First-principles data

Within HSE06 on r2SCAN+rVV10 geometries, an m-ZrO₂ (010) slab in vacuum (P21/c, 6 cation layers) (with 1 × (O added as a peroxide) on each face per 27 Å² cell) (remark: not checked against measurements; the k-mesh can miss a band edge) is found to have an ionisation energy (mean of both faces) of 8.83 eV, an electron affinity (mean of both faces) of 3.79 eV and a computed band gap (counting any surface states) of 5.0 eV. an m-Hf₀.₅Zr₀.₅O₂ (001) slab in vacuum (P21/c, 7 cation layers) (Hf and Zr in alternate planes, bare) was studied in one-shot HSE06 on r2SCAN+rVV10 orbitals and geometries (remark: this method missed its lab check; the k-mesh can miss a band edge), where its ionisation energy (from the bulk band edge, face with the higher vacuum level) equals 8.47 eV and its ionisation energy (from the bulk band edge, face with the lower vacuum level) equals 8.35 eV. an m-HfO₂ (110) slab in vacuum (P21/c, 8 cation layers) (with 1 × (O added as a peroxide) on each face per 38 Å² cell) was studied in r2SCAN+rVV10 (remark: the same calculation in HSE06 missed its lab check; the k-mesh can miss a band edge), where its ionisation energy (from the bulk band edge, mean of both faces) equals 6.62 eV.